| crystal | space group | case | functional | remark | result |
|---|---|---|---|---|---|
| Nb2MnS6 | - | neutral missing Nb atom in a sheet, supercell of 27 atoms | DFT (PBEsol) | not the ground state | thickness between the outermost atoms 3.616 Å; mean outward NN displacement Δr around the defect -0.071 Å; displacement d_max of the most displaced host atom 1.454 Å |
| Mo5W4Ta(110) surface | P4/mmm, no. 123 | 8.9 Å slab | DFT (r2SCAN) | - | calculated bandgap energy 0.00 eV |
| GaAlLa2O6 | P2_1/c, no. 14 | - | HISS | doubtful | orientationally averaged effective hole mass (harmonic average) 1.425 m₀ |
| GaAg2Ba4 | R-3m, no. 166 | neutral missing Ga atom, supercell of 28 atoms | DFT (r2SCAN) | - | mean outward NN displacement Δr around the defect 0.075 Å; displacement d_max of the most displaced host atom 0.082 Å |
| Pt2MnZr | I4/mmm, no. 139 | neutral Pt-on-Zr antisite, pure-element reservoirs, 32-atom supercell | DFT (PBEsol) | - | E_f 1.54 eV |
| Co3Fe2Mn | Cmmm, no. 65 | - | DFT (r2SCAN) | - | unit-cell edge length a 2.857 Å; unit cell dimension b 4.073 Å; length of lattice vector c 11.98 Å; mass density 8.185 g/cm^3; nearest-neighbor distance averaged over all atoms 2.443 Å; minimum distance between any two atoms 2.431 Å |
| Ga6P3As2Sb | Pmm2, no. 25 | neutral missing Ga atom (site 1 of 6), pure-element reservoirs, 24-atom supercell | DFT (PBEsol) | doubtful | E_f 3.26 eV |
| Al2Ga4N5P | Cm, no. 8 | neutral Ga-on-Al antisite (next to 4 N), supercell of 36 atoms | HLE17 | - | calculated widest band gap in the vicinity of the Fermi level 0.506 eV; calculated occupied-unoccupied gap 0.506 eV |
| B6P2AsSb3 | P3m1 | neutral Sb vacancy (site 2 of 3), 48-atom cell | DFT (r2SCAN) | - | mean outward NN displacement Δr around the defect 0.268 Å; displacement d_max of the most displaced host atom 0.294 Å |
| 1T'-TaTe2 | - | substitutional Bi impurity at the Te site (site 3 of 3), substitution level 1/18 | r²SCAN+SOC | doubtful: it includes the strain energy of another functional's geometry | substitution energy 1.28 eV |
| MnAgO2(100) surface | C2/m, no. 12 | 10.7 Å slab | DFT (PBEsol) | not the ground state | net spin moment 1.00 μ_B/atom |
| SrRu2SiP | I4mm | - | DFT (r2SCAN) | - | formation energy per atom -0.90 eV/atom |